First-principles data

Q: What does ωB97M-V//ωB97X-D3(BJ) give for the gas-phase dissociative ionization e⁻ + Mo(Me-amd) → Mo⁺ + Me-amd + 2 e⁻ (Me-amd: N,N'-dimethylacetamidinato) (remark: not checked against measurements)?
A: The thermodynamic threshold (T = 0 K) is 9.61 eV.

Task: estimate the HSE06 on r²SCAN geometries result for an O atom (bonded to 2 In and 1 Ga at 1.83 to 2.19 Å) in InGaZnO4 in a low-density amorphous state at 5.24 g/cm³ (sample 4, generated by quenching, no defect introduced) (remark: such values missed their lab check; a learned potential made the glass).
Answer: oxygen-17 quadrupolar coupling C_Q 3.44 MHz

Task: estimate the DFT (PBEsol) result for W self-diffusion along the Σ11 (113)[1-10] symmetric tilt grain boundary in bcc W (remark: the same calculation in r2SCAN missed its lab check).
Answer: migration activation energy of W monovacancies along [1-10] 1.77 eV, migration activation energy of W monovacancies along [33-2] 1.77 eV, tungsten self-interstitial migration barrier, [1-10] direction 1.01 eV and tungsten self-interstitial migration barrier, [33-2] direction 1.51 eV

Task: estimate the r²SCAN+rVV10 result for the etch step (*Si)3SiH + HF(g) + HF(g) → (*Si)3SiF + HF(g) + H2(g) (HF replacing H, with a second HF as the proton's relay) on Si(111), with one H on each top Si atom (1.15 nm² cell).
Answer: zero-point vibrational energy correction to the barrier from the adsorbed state -0.11 eV, ΔZPE‡ (separated reactants → TS) 0.01 eV, zero-point correction to the joint adsorption energy of both molecules before they react 0.11 eV and zero-point contribution to the reaction energy with reactants and products both at infinite separation -0.12 eV

Task: estimate the rev-vdW-DF2 result for Ru(CH3C(O)CHC(CH2)O)(acac)(CO)2 adsorbed on Ru(10-11) (acac: acetylacetonate).
Answer: maximum Ru-C bond length within the adsorbate 2.09 Å

Task: estimate the r²SCAN ΔSCF result for the O atom (of those within 4 Å) whose 1s level changes most at interstitial H (charge -1) in amorphous In-Ga oxide (In:Ga = 1:1) (remark: not checked against measurements; a learned potential made the glass; without the cell's charged background, about 0.2 eV higher per unit of positive charge; some sites include a lasting rearrangement of the glass; most sites probably have a lower form).
Answer: mean shift in O 1s core-electron binding energy (ΔCEBE) across 16 sites, measured from the oxygen average in the defect-free film -0.19 eV, XPS binding-energy shift of O 1s from the oxygen average in the defect-free film (lowest value among 16 sites) -0.78 eV, O 1s BE shift vs. the defect-free film's O mean (highest of 16 sites) 0.58 eV, O 1s core-level shift (CLS) from the mean O 1s binding energy of the defect-free film, averaged over the 5 sites with 2 In and 1 Ga nearest neighbours -0.42 eV and O 1s core-level shift (CLS) from the mean O 1s binding energy of the defect-free film, averaged over the 6 sites with 1 In and 2 Ga nearest neighbours -0.01 eV

Task: estimate the B3LYP-D4/C-PCM result for the first intermediate in the aqueous cleavage of the Al-O bond of [Al(OH)3-OSi(OH)3]⁻ (a cluster model of a silicate of Al) by H2O2 (keeping its O-O bond) (3 further explicit waters, etchant at 1 mol/L, a path on which the metal first binds the new group; at this point: with the bond whole and a new group other than water on the metal).
Answer: Al-O bond distance (bond to the leaving group) 1.746 Å

Task: estimate the transition-state theory on rev-vdW-DF2//r²SCAN+rVV10 result for the reaction MoO2Br2 → MoO2Br* + Br* on amorphous Al2O3 surface with an OH density of 7.2 nm⁻² (1.11 nm² slab cell, gas phase at 10 Pa) (remark: this method missed its lab check on sticking probabilities; includes a surface proton's move; one patch of a glass that a learned potential made; other bonds change too; the slab has a lower form; with estimated vibrations).
Answer: log10(k/s⁻¹) from the adsorbed state at 250 °C 1.8

Task: estimate the DFT-LDA result for a (111) superlattice of perovskite SrTiO3 and CaTiO3 (2 and 2 cation planes in turn, stress-free, space group P-1, pseudocubic axes a ≤ b ≤ c) (remark: the same calculation in r2SCAN+rVV10 missed its lab check; functionals disagree on whether it's polar; omits the quantum motion that keeps real SrTiO3 non-polar).
Answer: soft TO mode frequency for E ∥ a 89 1/cm, frequency of the b-polarised soft phonon 84 1/cm, soft-mode frequency ω_s in the c direction 84 1/cm, fraction of the a-axis ionic permittivity due to the soft mode 0.12, ratio of the soft-mode dielectric strength to the ionic permittivity along b 0.30 and Δε_soft/ε_ion along c 0.72

Q: What does r²SCAN on r²SCAN+rVV10 geometries give for an isolated slab with 12 metal-atom layers built from bulk ferroelectric Pca21 Hf0.5Zr0.5O2 in the (001) orientation (polarization along c, alternating Hf and Zr planes, 1×2 supercell, 1 O²⁻ moved from the negative to the positive surface per 53 Å² cell) (remark: not checked against measurements)?
A: The surface energy γ (mean of both faces) is 1.95 J/m2, the ΔE_tot w.r.t. the bulk P21/c phase is 323.0 meV per cation, the polymorph energy of the bulk from which the slab was cut, measured from the monoclinic (P21/c) bulk is 55.3 meV per cation and the E_vac(P+ face) − E_vac(P− face) is -0.19 eV.

Q: What does r2SCAN meta-GGA give for F on O's site in amorphous In-Ga-Zn oxide (In:Ga:Zn = 5:1:3) (charge +1, as a fluoride ion, with F bonded to Ga at 2.01 Å, In at 2.29 Å, In at 2.35 Å, In at 2.38 Å) (remark: a learned potential made the glass)?
A: The harmonic wavenumber of the highest localised defect vibration (host immobilised) is 380 1/cm and the net Bader charge of that fluorine atom is -0.81 e.

Q: What does rev-vdW-DF2 give for C6H6 adsorbate on Mo3Si(110), Si-terminated (remark: this method missed its lab check on binding energies)?
A: The harmonic Gibbs free energy of adsorption at 10 Pa and 200 °C is 0.59 eV, the harmonic Gibbs free energy of adsorption at 10 Pa and 300 °C is 0.80 eV and the harmonic Gibbs free energy of adsorption at 10 Pa and 400 °C is 1.02 eV.

Task: estimate the r²SCAN+rVV10 result for a single W adatom on Mo(110) under 1.5% of biaxial compression (remark: not checked against measurements).
Answer: adatom migration barrier for hopping in the most favorable direction 0.707 eV

Task: estimate the RPBE//rev-vdW-DF2 result for the reaction CCCHCCHO* + O* → CCCHCCO* + OH* on Cu(111) (remark: not checked against measurements).
Answer: energy of reaction with all species adsorbed separately -0.22 eV

Q: What does ωB97M(2)//PBE0-D3(BJ) give for the gas-phase reaction PH2(tBu) + H2O → PH(tBu)(OH) + H2 (remark: not checked against measurements)?
A: The molar enthalpy of reaction, Δ_rH_m, at 298 K is 7.9 kJ/mol.

Task: estimate the DFT (PBEsol) result for Al-site Be (BeAl) in L12 Al3Sc in Pm-3m, #221 (remark: not checked against measurements).
Answer: ΔE_f at a hydrostatic volume change ΔV/V_0 = -1.5% -50 meV, ΔE_f at a hydrostatic volume change ΔV/V_0 = +1.5% 48 meV, E_f(ε) − E_f(0) for biaxial strain ε = -2% in the (001) plane, most favorable orientation -110 meV, E_f(ε) − E_f(0) for biaxial strain ε = +2% in the (001) plane, most favorable orientation 97 meV, strain-induced shift in formation energy for the lowest-energy defect orientation, uniaxial stress along [100], -1% strain -22 meV and strain-induced shift in formation energy for the lowest-energy defect orientation, uniaxial stress along [100], +1% strain 20 meV

Q: What does HSE06-D3(BJ)//r²SCAN+rVV10 give for the etch step (*CH2)(*O)2SiF + H(g) → (*O)2SiF• + *CH3 (H• breaking the Si-C back bond, from the C side; CH2 in place of one of the site's O neighbours) on hydroxylated α-cristobalite SiO2(101) surface with a single-silanol density of 4.9 OH/nm² (periodic surface cell, 1.63 nm² in area) (remark: not checked against measurements; the product probably lies well above its usual form)?
A: The reaction energy from the separated reactants to the product is 0.18 eV.

Task: estimate the LAK on r²SCAN geometries result for N-site-doped GaN (P63mc, [O]/([O]+[N]) = 2.78%, N_O = 1.2×10²¹ cm⁻³) (neutral dopants in a periodic supercell, undoped r2SCAN lattice parameters, without SOC) (remark: the same calculation in HSE06 missed its lab check).
Answer: calculated energy gap change of the dopant-free host with an equal number of excess electrons in a homogeneous neutralizing background -0.022 eV, blue shift of the absorption edge of the undoped host at the same electron concentration in jellium 1.471 eV, m*_e,opt of the undoped host at matched carrier density with jellium compensation 0.459 m_0 and bare plasma frequency ω_p of the dopant-free host with equally many electrons in jellium 1.91 eV

Q: What does PBE0-D3(BJ)/SMD//B3LYP-D4 with no outer waters give for the aqueous conversion of [CoCl(OH)(H2O)3] (trigonal bipyramidal, quartet) to [CoCl(OH)(H2O)4] (octahedral, quartet) (balanced with H2O(l)) (remark: not checked against measurements)?
A: The standard Gibbs energy change at 25 °C is 11.5 kJ/mol.

Task: estimate the PBEsol ΔSCF on r²SCAN+rVV10 geometries result for an F atom (in F5H5HfN3W; bonded to W) of the adsorbed product of the step Hf-N-H* + WF6 → Hf-N-WF5* + HF (earlier: HfCl4 binds at N-H and loses Cl as HCl, then NH3 replaces the grafted group's Cl with NH2, releasing HCl (three times)) on β-Si3N4 (0001) facet functionalized with NH2 at 6.0/nm² and NH at 6.0/nm² (adsorbate coverage of 0.67 per nm²) (remark: its lab check passed, but had no case like this; the product may have lower forms).
Answer: F 1s binding energy (referenced to the vacuum level of the adsorbate-free surface, calibrated to one measured line) 687.66 eV

Task: estimate the B2GP-PLYP-D3(BJ)//ωB97X-D3(BJ) result for the dissociative (e,2e) reaction of gas-phase InI leading to I⁺ and atomic In (remark: not checked against measurements).
Answer: thermodynamic threshold (T = 0 K) 13.58 eV

Q: What does DFT (PBEsol) give for fcc iridium bicrystal with a Σ3 [1-10] asymmetric tilt boundary joining (331) and (5 5 11) planes (remark: not checked against measurements)?
A: The work of separation into two free surfaces is 5.54 J/m2.

Task: estimate the ωB97M-V//ωB97X-D3(BJ) result for dissociative electron attachment to gas-phase CoF2(NH2) yielding F⁻ and CoF(NH2) (remark: not checked against measurements).
Answer: thermodynamic threshold (T = 0 K) -0.02 eV

Q: What does HSE06 hybrid DFT give for V_O near the interface of m-HfO2 (001) over amorphous SiO2 (2.5 Å into the monoclinic HfO2 from interface 1, total charge 0, reaction: among the atoms of the O vacancy + H2, a step that breaks Hf-H and forms Hf-H and Hf-H) (remark: one path at one site in one model; a more direct path may be much lower; a doubtful saddle; no saddle lies above both ends; not checked against measurements)?
A: The apparent activation energy relative to the separated neutral site and gas-phase H2 is 0.29 eV.

Task: estimate the r2SCAN meta-GGA result for Ga on Zr's site in monoclinic ZrO2 in P21/c (charge -1, atom: O with 1 Ga at 2.11 Å and 3 Zr at 2.14 to 2.29 Å, 2.1 Å from the defect).
Answer: O Bader charge q (ground state) -1.35 e and Bader charge difference Δq of O (defective minus pristine crystal) 0.01 e

Task: estimate the RPBE result for interstitial N in RhSi in P213 (remark: not checked against measurements).
Answer: formation energy relative to the most stable N site in the extreme Rh-rich limit, where a native defect has zero formation energy 0.61 eV, formation energy relative to the most stable N site in the extreme Si-rich limit, where a native defect has zero formation energy 0.70 eV and E_f − E_f,min for N sites at mid-range chemical potentials 0.00 eV

Q: What does r2SCAN meta-GGA give for magnesium- and hafnium-codoped wurtzite AlN, with 4.17% and 4.17% of cation sites occupied, respectively (zero pressure, single Al44Mg2Hf2N48 SQS realization, uniform (no nucleation or domain walls) switching through the layered hexagonal structure) (remark: not checked against measurements)?
A: The polarisation switching barrier is 197.5 meV per formula unit, the end-point energy difference of the switching path (final minus initial) at fixed dopant arrangement is 2.4 meV per formula unit and the ferroelectric polarization P_s along c, half of the total reversal 2P_s is 130.3 μC/cm2.

Task: estimate the ωB97M-V//r²SCAN+rVV10 result for the etch step (*Si)2(*SiF)GeF + HF(g) → (*Si)(*SiF)GeF2 + *SiH (HF breaking the Ge-Si back bond) on 2×1-reconstructed Si0.5Ge0.5(100) surface, one F per dimer atom (bonded neighbors of one Ge in the initial state: F (1.74 Å), Si (2.40 Å), Si (2.41 Å), Si (2.46 Å), lateral cell area 1.22 nm²) (remark: not checked against measurements; one random arrangement of the alloy).
Answer: energy of adsorption before the reaction step (negative if bound) -0.57 eV and reaction energy from the separated reactants to the product 0.01 eV

Task: estimate the LC-ωPBE + transition-state theory with a kT/h prefactor result for a threefold-coordinated Ga with a dangling bond, bonded to two As and one O, near the interface of Al2O3 on the cation-terminated In0.5Ga0.5As(001) surface (0.5 Å into the In0.5Ga0.5As from interface 2, the lower cation-terminated (001) face of In0.5Ga0.5As against Al2O3, total charge 0, reaction: Ga• + H2O → Ga-OH + H) (remark: one path at one site in one model; the released atom ends up bonded, not free; the products have a lower arrangement; not checked against measurements).
Answer: decadic logarithm of the ZPVE-corrected rate constant of the reverse reaction in s⁻¹ at 125 °C 7.2 and decadic logarithm of the ZPVE-corrected rate constant of the reverse reaction in s⁻¹ at 400 °C 9.8

Q: What does PBEsol + transition-state theory with r²SCAN vibrations give for Ru_Si-V_Si pair in Ru2Si in Pnma, #62 (remark: the same calculation in r2SCAN missed its lab check on diffusion in compounds; its lowest form is Ru vacancy plus 2 × Ru on Si's site; a lower path may exist)?
A: The log10 D_d ∥ a (defect diffusivity in cm²/s, T = 300 °C) is -33.7.

Q: What does r²SCAN+rVV10 give for perovskite SrHfO3 with 1 Mg for Sr in 8 formula units (stress-free, space group Pm) (remark: not checked against measurements)?
A: The O contribution to the valence band maximum is 0.95, the Hf contribution to the conduction band minimum is 0.82, the Sr contribution to the conduction band minimum is 0.12 and the O contribution to the conduction band minimum is 0.06.

Task: estimate the r2SCAN meta-GGA result for a Zn atom (with a share of the trapped electrons; neighbours O at 1.93, 2.03 and 2.17 Å; nearest metal Zn at 2.41 Å; 2.7 Å from the defect) at interstitial H (charge -1; as a hydroxyl; nearest metals Zn at 2.3 Å, Zn at 2.4 Å, Zn at 2.5 Å, In at 2.5 Å and Zn at 2.7 Å) in amorphous In-Ga-Zn oxide (In:Ga:Zn = 2:1:3) (remark: a learned potential made the glass; it may ionize in a larger cell; metals trap two of the electrons, and in HSE06 such forms are almost never as stable as charge +1; includes a lasting rearrangement of the glass).
Answer: additional s electron count in the atom's sphere compared with its defect-free value 0.10